Q: What does PBEsol give for Y2Pd2SiTe (space group R3m, #160) (remark: doubtful: the gap is so narrow that the bands may be inverted)?
A: The directionally averaged hole effective mass (harmonic mean) is 0.220 m_0.

Task: estimate the PBEsol result for Na2SeO3 (space group P321, #150) (+1.5% (0001) biaxial strain).
Answer: directionally averaged hole effective mass (harmonic mean) 6.512 m_0, elastic strain energy 1.742 meV/atom and mean in-plane stress σ∥ (positive = tensile) 1.488 GPa

Q: What does r²SCAN+rVV10 give for Sr3HfTi2O9 (space group P4/mmm, #123) (remark: doubtful)?
A: The directionally averaged hole effective mass (harmonic mean) is 1.267 m_0.

Q: What does BLYP give for In2GaAlN4 (space group Cm) (+1.5% uniaxial strain along [100])?
A: The directionally averaged hole effective mass (harmonic mean) is 0.308 m_0.

Q: What does PBEsol give for Sr2MgWO6 (space group I4/m) (remark: doubtful)?
A: The directionally averaged hole effective mass (harmonic mean) is 1.908 m_0.

Q: What does PBE give for TiSiN2O (space group Cc) (remark: doubtful)?
A: The directionally averaged hole effective mass (harmonic mean) is 2.239 m_0.

Task: estimate the PBE result for YLuAl2O6 (space group Pmma, #51).
Answer: directionally averaged hole effective mass (harmonic mean) 0.996 m_0

Q: What does PBE give for Pb3ZrTi2O9 (space group P4mm, #99) (+2.4% (100) biaxial strain) (remark: doubtful)?
A: The directionally averaged hole effective mass (harmonic mean) is 0.712 m_0.

Q: What does PBEsol give for InAl2BN4 (space group Pm, #6) (at the lattice parameters of GaAl2BN4)?
A: The directionally averaged hole effective mass (harmonic mean) is 0.925 m_0.

Q: What does GLLB-SC give for Mg2ZnO3 (space group P-3m1) (+0.8% uniaxial strain along [1-100])?
A: The directionally averaged hole effective mass (harmonic mean) is 1.301 m_0.

Task: estimate the PBEsol result for a sheet of GaSe (remark: doubtful).
Answer: directionally averaged hole effective mass (harmonic mean) 3.187 m_0

Q: What does r²SCAN give for Ba2TiSnO6 (space group P4/mmm, #123) (under uniaxial strain of +2.4% in the [001] direction) (remark: doubtful)?
A: The directionally averaged hole effective mass (harmonic mean) is 1.489 m_0.

Task: estimate the PBEsol result for MgCdW2O8 (space group P2) (+3.6% uniaxial strain along [001]) (remark: doubtful).
Answer: directionally averaged hole effective mass (harmonic mean) 1.812 m_0

Task: estimate the PBEsol result for MgSnZn2O4 (space group Cm).
Answer: directionally averaged hole effective mass (harmonic mean) 1.160 m_0

Task: estimate the LDA result for cubic BaZrO3 (space group Pm-3m) (+2.4% uniaxial strain along [111]).
Answer: directionally averaged hole effective mass (harmonic mean) 1.202 m_0, elastic strain energy 5.595 meV/atom and applied uniaxial stress (σ > 0 for tension) 5.299 GPa

Q: What does PBE give for Ga6AlInP8 (space group Pm, #6) (under uniaxial strain of +1.6% in the [010] direction)?
A: The directionally averaged hole effective mass (harmonic mean) is 0.215 m_0, the elastic strain energy is 2.045 meV/atom and the applied uniaxial stress (σ > 0 for tension) is 1.893 GPa.

Task: estimate the BLYP result for Al5GaN6 (space group P4/mmm, #123) (remark: doubtful).
Answer: directionally averaged hole effective mass (harmonic mean) 0.612 m_0

Q: What does r²SCAN give for Ba2ZrSnO6 (space group P4/mmm, #123) (remark: doubtful)?
A: The directionally averaged hole effective mass (harmonic mean) is 1.396 m_0.

Task: estimate the r²SCAN result for Hg4Te2SeS (space group Cm, #8).
Answer: directionally averaged hole effective mass (harmonic mean) 1.199 m_0

Q: What does PBEsol give for TiGe2O6 (space group C2, #5) (under uniaxial strain of -1.5% in the [001] direction) (remark: doubtful)?
A: The directionally averaged hole effective mass (harmonic mean) is 3.617 m_0.

Task: estimate the LDA result for Cd2BeSe3 (space group P3m1, #156).
Answer: directionally averaged hole effective mass (harmonic mean) 0.237 m_0, modulus of rigidity (Hill average) 18.26 GPa, Hill Young's modulus EH 50.01 GPa, elastic constant C11 82.96 GPa and elastic constant C12 45.61 GPa

Q: What does LDA give for YScGaN3 (space group P3m1, #156)?
A: The directionally averaged hole effective mass (harmonic mean) is 0.628 m_0.

Task: estimate the PBE result for SbFeO3 (space group P4mm) (remark: not the ground state; doubtful).
Answer: directionally averaged hole effective mass (harmonic mean) 4.450 m_0

Task: estimate the PBEsol result for Sc2In2AlN5 (space group R3m, #160).
Answer: directionally averaged hole effective mass (harmonic mean) 0.562 m_0

Q: What does PBE give for Ba3ZrHf2O9 (space group Cmmm, #65) (remark: doubtful)?
A: The directionally averaged hole effective mass (harmonic mean) is 1.212 m_0.

Task: estimate the LDA result for Ta2O5 (space group Pmm2, #25) (-0.8% (001) biaxial strain).
Answer: directionally averaged hole effective mass (harmonic mean) 1.880 m_0, elastic strain energy 2.192 meV/atom and mean in-plane stress σ∥ (positive = tensile) -3.295 GPa

Q: What does LDA give for BePbF4 (space group Pnma, #62) (under 1 GPa pressure) (remark: doubtful)?
A: The directionally averaged hole effective mass (harmonic mean) is 3.235 m_0.

Q: What does r²SCAN give for Pb2NiWO6 (space group I4/m, #87) (remark: doubtful)?
A: The directionally averaged hole effective mass (harmonic mean) is 1.697 m_0.

Task: estimate the PBE result for Mg2Cd6S3Se5 (space group Cm, #8) (-1% (001) biaxial strain).
Answer: directionally averaged hole effective mass (harmonic mean) 0.348 m_0, elastic strain energy 1.324 meV/atom and mean in-plane stress σ∥ (positive = tensile) -0.666 GPa

Task: estimate the PBE result for Zn3SO2 (space group Cmc21, #36) (+1.5% (001) biaxial strain).
Answer: directionally averaged hole effective mass (harmonic mean) 0.431 m_0, elastic strain energy 3.469 meV/atom and mean in-plane stress σ∥ (positive = tensile) 2.583 GPa

Task: estimate the PBEsol result for Sn2CN4 (space group Aea2) (remark: doubtful).
Answer: directionally averaged hole effective mass (harmonic mean) 1.191 m_0

Task: estimate the PBEsol result for BaB2S4 (space group Cc, #9) ((100)-plane biaxial strain: +2.4%, cell clamped out of plane).
Answer: directionally averaged hole effective mass (harmonic mean) 1.943 m_0, elastic strain energy 6.903 meV/atom and mean in-plane stress σ∥ (positive = tensile) 2.265 GPa